r2SCAN run on ZnRh₅Sc₄ in P4/mmm, no. 123 finished: wavelength (dip in reflectance) = 400 nm, reflectance (dip in reflectance) = 34 %